| Crystal | Case | Functional | Remark | Result |
|---|---|---|---|---|
| dissociative attachment process e + WO2F2 → F⁻ + WO2F in the gas phase | - | PBE0-D3(BJ)//ωB97X-D3(BJ) | not checked against measurements | 0 K thermochemical threshold energy 2.75 eV |
| a-HfO2 with an OH site density of 6.7 sites/nm² | reaction O-H* + HfCp(NMe2)3 → O-Hf(C5H5)(NMe2)2* + HNMe2 (HfCp(NMe2)3 = (cyclopentadienyl)tris(dimethylamido)hafnium) at a full inhibitor layer of acetylacetone (enol) (bound by Hacac + OH* → C5H7O2* + H2O; 3.3 per nm²), less one molecule per cell,, 1.19 nm² surface unit cell | ωB97M-V//r2SCAN+rVV10 | not checked against measurements; a surface atom is drawn up, over an unknown barrier; an unconfirmed saddle; one patch of a glass that a learned potential made | ETS relative to the separated reactants 0.84 eV; activation barrier from the adsorbed state 1.67 eV; change in transition-state energy on inhibition, inhibited minus uninhibited, most favourable site on each surface 2.65 eV |